DFT results

Q: What does r2SCAN+rVV10 give for a sheet of SnGeTeSe?
A: The energy of mixing from SnGeSe2 and SnGeTe2 as such sheets is 15.75 meV/atom.